{"formula": "BaSr2Mg", "sg": "P4mm, #99", "xc": "HISS+SOC", "DOS near EF (about ±0.4 eV) [states/eV per atom]": 0.989}